First-principles data

PBE predicts that magnesium metastannate [R-3, rhombohedral] (ordered, space group R-3, 38% unlike pairs) (remark: doubtful: it includes the strain energy of another functional's geometry) has an energy relative to the R-3 order with 25% unlike pairs of 56.35 meV/atom.